Computed values

* a-MgSiO3, reaction Mg-O + H2 → Mg-H + H-O of one molecule with one Mg-O bond, at one 2.02 Å bond picked for a low product, with the attacked Mg bonded to 5 O, and the leaving O to 1 Si and 2 Mg at angles of 91° and 137° to the bond: rev-vdW-DF2 on r2SCAN+rVV10 geometries (remark: not checked against measurements; a learned potential made the glass; other bonds change too; the search is unsure in glasses with a metal; counted from a lower form of the glass) ΔE(free molecule + empty glass → pre-reaction complex) 0.06 eV
* a-SiOCN (11 at.% H, Si40O40N18C10H14 supercell), reaction Si-N + CH3OH → Si-OCH3 + H-N of one molecule with one Si-N bond, at one 1.78 Å bond picked as typical, with the attacked Si bonded to 1 O, 2 N and 1 C, and the leaving N to 3 Si at angles of 109° and 126° to the bond: PBE0-D3(BJ) on r2SCAN+rVV10 geometries (remark: not checked against measurements; the glass is a bond-switching model) ΔE(free molecule + empty glass → pre-reaction complex) -0.17 eV
* amorphous As2Se3, reaction As-Se + HF → As-F + H-Se of one molecule with one As-Se bond, at one 2.4 Å bond picked as typical, with the attacked As bonded to 3 Se, and the leaving Se to 2 As at an angle of 100° to the bond: r2SCAN on r2SCAN+rVV10 geometries (remark: not checked against measurements; a learned potential made the glass) ΔE(free molecule + empty glass → pre-reaction complex) -0.26 eV
* a-InGaZnO4, reaction Ga-O + H2O → Ga-OH + H-O of one molecule with one Ga-O bond, at one 1.87 Å bond picked as typical, with the attacked Ga bonded to 5 O, and the leaving O to 1 Ga, 2 Zn and 1 In at angles of 103°, 106° and 131° to the bond: r2SCAN on r2SCAN+rVV10 geometries (remark: not checked against measurements; a learned potential made the glass; other bonds change too; the search is unsure in glasses with a metal) ΔE(free molecule + empty glass → pre-reaction complex) -0.03 eV
* organosilicate glass (SiCOH) with 25% of its bridges as Si-CH2-Si (Si32C16O48H32 model), reaction Si-O + CH3OH → Si-OCH3 + H-O of one molecule with one Si-O bond, at one 1.64 Å bond picked for a low transition state, with the attacked Si bonded to 3 O and 1 C, and the leaving O to 2 Si at an angle of 131° to the bond: rev-vdW-DF2 on r2SCAN+rVV10 geometries (remark: not checked against measurements; the glass is a bond-switching model) ΔE(free molecule + empty glass → pre-reaction complex) -0.56 eV
* a-Si4O5N2, reaction Si-O + HCl → Si-Cl + H-O of one molecule with one Si-O bond, at one 1.61 Å bond picked as typical, with the attacked Si bonded to 2 O and 2 N, and the leaving O to 2 Si at an angle of 167° to the bond: rev-vdW-DF2 on r2SCAN+rVV10 geometries (remark: not checked against measurements; a learned potential made the glass) ΔE(free molecule + empty glass → pre-reaction complex) 0.57 eV
* amorphous LaAlO3, reaction Al-O + H2 → Al-H + H-O of one molecule with one Al-O bond, at one 1.76 Å bond picked as typical, with the attacked Al bonded to 4 O, and the leaving O to 2 Al and 1 La at angles of 113° and 125° to the bond: r2SCAN on r2SCAN+rVV10 geometries (remark: not checked against measurements; a learned potential made the glass; other bonds change too; the search is unsure in glasses with a metal) ΔE(free molecule + empty glass → pre-reaction complex) 1.07 eV
* Si32P4O74 supercell representing PSG with Si/P = 8, reaction P-O + CH3OH → P-OCH3 + H-O of one molecule with one P-O bond, at one 1.59 Å bond picked for a low transition state, with the attacked P bonded to 4 O, and the leaving O to 1 P and 1 Si at an angle of 136° to the bond: PBE0-D3(BJ) on r2SCAN+rVV10 geometries (remark: not checked against measurements; the glass is a bond-switching model) ΔE(free molecule + empty glass → pre-reaction complex) -0.45 eV
* a-Hf2Si2O5N2, reaction Si-O + NH3 → Si-NH2 + H-O of one molecule with one Si-O bond, at one 1.6 Å bond picked as typical, with the attacked Si bonded to 2 O and 2 N, and the leaving O to 1 Si and 2 Hf at angles of 94° and 154° to the bond: rev-vdW-DF2 on r2SCAN+rVV10 geometries (remark: not checked against measurements; a learned potential made the glass; other bonds change too; the search is unsure in glasses with a metal) ΔE(free molecule + empty glass → pre-reaction complex) 0.45 eV
* a-Y2Si2O7, reaction Si-O + NH3 → Si-NH2 + H-O of one molecule with one Si-O bond, at one 1.61 Å bond picked for a low transition state, with the attacked Si bonded to 4 O, and the leaving O to 1 Si and 2 Y at angles of 88° and 141° to the bond: r2SCAN on r2SCAN+rVV10 geometries (remark: not checked against measurements; a learned potential made the glass; other bonds change too; the search is unsure in glasses with a metal) ΔE(free molecule + empty glass → pre-reaction complex) -0.50 eV
* a-Ta2O5, reaction Ta-O + CH3OH → Ta-OCH3 + H-O of one molecule with one Ta-O bond, at one 1.84 Å bond picked as typical, with the attacked Ta bonded to 6 O, and the leaving O to 2 Ta at an angle of 145° to the bond: PBE0-D3(BJ) on r2SCAN+rVV10 geometries (remark: not checked against measurements; a learned potential made the glass; other bonds change too; the search is unsure in glasses with a metal; includes a lasting rearrangement of the glass) ΔE(free molecule + empty glass → pre-reaction complex) 0.67 eV
* amorphous ZrSiO4, reaction Si-O + H2 → Si-H + H-O of one molecule with one Si-O bond, at one 1.64 Å bond picked as typical, with the attacked Si bonded to 4 O, and the leaving O to 2 Si at an angle of 120° to the bond: PBE0-D3(BJ) on r2SCAN+rVV10 geometries (remark: not checked against measurements; a learned potential made the glass; the search is unsure in glasses with a metal) ΔE(free molecule + empty glass → pre-reaction complex) 0.05 eV